First-principles data

r²SCAN gives As6CdO24Ti4 (No. 148) a formation energy from the elements of -2.02 eV atom⁻¹.